An O atom (bonded to 2 In and 2 Zn; to 2 In and 1 Zn without the defect; 2.85 Å from the defect) at an O vacancy holding one H (charge -1; as H on metal; the missing O was bonded to 2 In and 2 Zn; nearest metals In at 1.5 Å, In at 2.1 Å, Zn at 2.5 Å, Zn at 2.6 Å and Ga at 3.9 Å) in low-density a-InGaZnO₄ model with ρ = 5.24 g·cm⁻³ was studied in DFT (r2SCAN) (remark: not checked against measurements; a learned potential made the glass; metals trap two of the electrons, and in HSE06 such forms are almost never as stable as charge +1; without the cell's charged background, about 0.2 eV higher per unit of positive charge; with the core hole its sign may differ), where its initial-state O 1s core-level binding energy shift relative to the O average in the defect-free film equals -0.15 eV and its initial-state contribution to the O 1s binding energy shift, referenced to the same atom with no defect present equals 0.61 eV.